Computed values

r2SCAN predicts that O6RhSr2Zn (I4/m, No. 87) has a magnetic moment of 0.00 μB/atom.

r2SCAN gives AgGa2Sc6 (P4_2/mnm, No. 136) a magnetic moment of 0.00 μB/atom.

r2SCAN gives HfRu5Ta4 (P4/mmm, No. 123) a magnetic moment of 0.01 μB/atom.

r2SCAN+U gives Br6CeNa3 (R3, No. 146) a magnetic moment of 0.10 μB/atom.

r2SCAN+rVV10 predicts that AgMn(IO3)4 (P-1) has a magnetic moment of 0.00 μB/atom.

r2SCAN+U gives CrLi2Mn2O6 (P2_1, No. 4) a magnetic moment of 0.00 μB/atom.

r2SCAN gives B4Ga3O12Sr (R32, No. 155) a magnetic moment of 0.05 μB/atom.

r2SCAN+U gives Li4MnAlO6 (C2) a magnetic moment of 0.17 μB/atom.

r2SCAN+U+rVV10 predicts that Cl3CsMn (R-3m, No. 166) has a magnetic moment of 0.00 μB/atom.

r2SCAN predicts that CuFe4Nb (F-43m, No. 216) has a magnetic moment of 1.27 μB/atom.

r2SCAN gives Ga3Ti3V2 (P6_3/mcm, No. 193) a magnetic moment of 0.00 μB/atom.

r2SCAN+U gives Np3O12Rb2Zr (R-3m, No. 166) a magnetic moment of 0.00 μB/atom.

r2SCAN gives BaO4OsRb2 (I-4, No. 82) a magnetic moment of 0.25 μB/atom.

r2SCAN+U predicts that pyrochlore F3Fe has a magnetic moment of 0.00 μB/atom.

r2SCAN gives LaO6TeTi (P312, No. 149) a magnetic moment of 0.00 μB/atom.

r2SCAN+rVV10 predicts that MnRbTe3Y (Cmcm, No. 63) has a magnetic moment of 0.00 μB/atom.